DFT results

PBEsol predicts that monoclinic indium gallium oxide InGaO3 (space group C2/m) (constrained to the InAlO3 lattice) has a calculated band gap of 1.65 eV. In the lab, unstrained InGaO3 (β-Ga2O3 type, C2/m) shows a band gap of 3.3 eV (approximate).
PBEsol predicts that orthorhombic PbCdSeTe (space group Amm2) (constrained to the HgCdSeTe lattice) has a calculated band gap of 0.00 eV.